At the DD-PBE0 on HSE06 geometries level, the (C$_{O}$ + Y$_{Zr}$) complex in monoclinic ZrO$_{2}$ in #14 (charge +2, spin 1/2, on the O site with 3 Zr at a mean 2.09 Å, about C1 symmetry, nucleus: Zr with 6 O at 2.07 to 2.24 Å and 1 C at 2.31 Å, 2.31 Å from the atom with the most spin) (remark: the isotropic part lacks core polarization) shows a ⁹¹Zr anisotropic hyperfine coupling constant b (A∥ = a + 2b) of -12.4 MHz.